Calculated properties

1. L10 FePt (P4/mmm), Au substituting for Pt, under +1.6% of biaxial strain in the (001) plane, 6.25% Au: DFT (PBE) lattice constant a 2.767 Å, lattice constant c 3.721 Å, mean distance from the doped site to its 12 nearest neighbours 2.748 Å, change in volume per atom 0.347 %
2. Ge₂Bi₂Te₅ (No. 8): DFT (PBEsol) lattice constant a 13.55 Å, lattice constant b 6.097 Å, lattice constant c 9.565 Å, density 7.077 g/cm³, mean distance to the nearest neighbour 2.873 Å, β of the conventional cell 134.5 °; vs experimental value: Ge2Bi2Te5 (trigonal, P-3m1): density 7.28 g/cm³ (87 K, from X-ray cell)